crystal  space group  system  theory  result
alpha-potassium tetrahydridoborate  No. 216  (110) face, 9.5 Å thick  RPBE+D3  VBM depth below vacuum 6.45 eV
W2Mo  Fmmm  -  DFT-PBEsol  lattice parameter along the a axis 3.148 angstrom; b-axis length 4.451 angstrom; unit-cell parameter c 13.37 angstrom; ρ 16.44 g/cm^3; mean NN distance 2.725 angstrom; minimum distance between any two atoms 2.725 angstrom